Calculated properties

compound	symmetry	system	theory	remark	result
LaHAt2	R3m	-	r2SCAN+D3(BJ)	doubtful	CBM effective mass 0.99 m0
NiGe	C2/m	-	DFT-PBEsol	-	calculated Eg 0.00 eV
TiVN₂	R3̄m	+1.2% uniaxial strain along [11-20]	DFT (r2SCAN)	-	calculated Eg 0.00 eV
Ag₄Co₃IrTe₈	R3̄m	-3% biaxial strain in the (0001) plane, other dimensions held	DFT (r2SCAN)	-	calculated Eg 0.00 eV
TaW₃Mo₄Ru₄Pt₄	Immm	-	hybrid DFT (HSE06)	-	volume 14.8 Å^3/atom
Ta₃CuAu₂Zn₆	Cmmm	-	PET-OMat-S (machine-learned potential)	-	volume 15.7 Å^3/atom
C₆H₁₄N₂	P2₁/c	+2.25% biaxial strain in the (001) plane	PBEsol+D3(BJ)	-	calculated Eg 4.22 eV
ordered Sn₀.₅₆₂₅Si₀.₄₃₇₅	P3m1	at 6 GPa	hybrid DFT (HSE06)	-	calculated Eg 0.00 eV
Zr₅In₂C₃	R3̄m	-	hybrid DFT (HSE06)	-	enthalpy of formation -0.91 eV per atom
Ca5Ga4Ge	P4/mmm	-	hybrid DFT (HSE06)	-	volume 24.7 Å^3/atom
CaSc2O4	Fd-3m	-	DFT (LDA)	-	enthalpy of formation -3.80 eV per atom
Ge₂ZnO₃	P2₁/m	-	LAK	doubtful	CBM effective mass 1.73 m0